Computed values

With r2SCAN+rVV10, we obtain for a free-standing (001) slab of tetragonal (P42/nmc) HfO2 with 6 cation layers (2 adsorbed HF per face per 25 Å² surface unit cell, indices based on a 3.6 × 3.6 × 5.2 Å unit cell) (remark: not checked against measurements; it may have no barrier to the lower form; only metastable) a surface stress component parallel to the 5.04 Å lattice vector (positive = tensile) of -3.28 N/m, a surface stress τ transverse to the 5.04 Å unit-cell edge (τ > 0 tensile) of -2.84 N/m and a surface shear stress magnitude along the 5.04 Å cell vector of 0.28 N/m.
Calculations on an isolated slab with 8 metal-atom layers built from bulk ferroelectric Pca21 Hf0.5Zr0.5O2 in the (100) orientation (polarization along the c axis, alternating Hf/Zr layers, coverage of 2 H2O per 26 Å² on each surface) with r2SCAN+rVV10 (remark: not checked against measurements) yield a surface stress component parallel to the 5.04 Å lattice vector (positive = tensile) of 0.48 N/m, a surface stress τ transverse to the 5.04 Å unit-cell edge (τ > 0 tensile) of -1.21 N/m and a surface shear stress magnitude along the 5.04 Å cell vector of 1.28 N/m.